Computed values

DFT (r2SCAN) gives Ca₂Au₇ in Cmcm a n(Au 5d) per atom summed over filled states of 9.8 and a DOS-weighted average of E − E_F over occupied Au 5d states of -4.52 eV. r2SCAN+rVV10 gives Ge₃As₂P in C2/m a B/G ratio of 1.34, a P-wave velocity V_P of 3.77 km/s, a transverse acoustic velocity of 2.31 km/s, a Debye sound velocity v_D of 2.55 km/s, a Debye temp. of 268 K and a minimal lattice thermal conductivity (k_min) of 0.58 W/(m K). DFT (r2SCAN) gives TmNi4Cd in F-43m a B_0 of 152 GPa. DFT (r2SCAN) gives ZrTiO₄ in P2₁2₁2 a B/G ratio of 2.55, a P-wave velocity V_P of 8.01 km/s, a transverse acoustic velocity of 4.06 km/s, a Debye sound velocity v_D of 4.56 km/s, a Debye temp. of 603 K and a minimal lattice thermal conductivity (k_min) of 1.8 W/(m K). r2SCAN+U+rVV10 gives K₂LiCu₂Cl₆ in C2/m a magnetic polarization J of 0.044 T and a spin polarization at the Fermi level of -100 %. DFT (r2SCAN) gives Ga₅Sn in Cmmm a Ga 4s partial density of states at the Fermi level per eV per Ga atom of 0.10, a Ga 4p partial density of states at the Fermi level per eV per Ga atom of 0.23, a Sn 5s partial density of states at the Fermi level per eV per Sn atom of 0.081 and a Sn 5p partial density of states at the Fermi level per eV per Sn atom of 0.31. DFT (r2SCAN) gives Pd₁₂AgAl₃ in P4/mmm an interband contribution to ε_2 at 0.5 eV of 119, an interband contribution to ε_2 at 0.75 eV of 74, an interband contribution to ε_2 at 1 eV of 39, an interband contribution to ε_2 at 1.25 eV of 28, an interband contribution to ε_2 at 1.5 eV of 23 and an interband contribution to ε_2 at 2 eV of 21. r2SCAN+U shifted to the HSE06 gap gives CsFePO4·6H2O in Imm2 a refractive index in the long-wavelength limit of 1.53, a clamped-ion dielectric permittivity ε(∞) of 2.35, a real refractive index (589 nm) of 1.55, a Δn(λ → ∞) of 0.011, a birefringence value (Δn) at λ = 589 nm of 0.011 and a V_d of 66.